Calculated properties

With r²SCAN+SOC, we obtain for the point defect In_Si in Mo4C3Si in Pmm2 (substituted fraction x = 1/4) a density of electronic states g(E) within roughly 0.4 eV on either side of the Fermi level of 0.385 states/eV per atom.
Calculations on a sheet of InSb2Se with GGA-PBEsol yield a density of electronic states g(E) within roughly 0.4 eV on either side of the Fermi level of 0.427 states/eV per atom.
Calculations on Ta6Mo in I4/mmm with TM yield a density of electronic states g(E) within roughly 0.4 eV on either side of the Fermi level of 1.182 states/eV per atom.
Calculations on Cl substituting for B in Y2Ru2BSi2 in C2/m (1 in 4) with r2SCAN meta-GGA yield a density of electronic states g(E) within roughly 0.4 eV on either side of the Fermi level of 0.442 states/eV per atom.
With r2SCAN meta-GGA, we obtain for the point defect Bi_Ni in B2 nickel monoaluminide in Pm-3m (substituted fraction x = 1/16) a density of electronic states g(E) within roughly 0.4 eV on either side of the Fermi level of 0.362 states/eV per atom.
Calculations on a neutral Mn vacancy in Mn2ZnC in P63/mmc (32-atom cell) with r2SCAN meta-GGA yield a density of electronic states g(E) within roughly 0.4 eV on either side of the Fermi level of 0.402 states/eV per atom, a DOS spin polarization near EF of -30.57 %, a total spin moment per cell of 35.52 Bohr magnetons and a largest atomic spin magnetic moment of 2.634 Bohr magnetons.
Calculations on Al substituting for Ge (site 1 of 2) in Ba4Ge2O in P21/m (1 in 8) with HSE06 hybrid DFT yield a density of electronic states g(E) within roughly 0.4 eV on either side of the Fermi level of 0.296 states/eV per atom.
Calculations on Sr2Mg6Sn3 in P31m with r²SCAN+rVV10 yield a density of electronic states g(E) within roughly 0.4 eV on either side of the Fermi level of 0.303 states/eV per atom.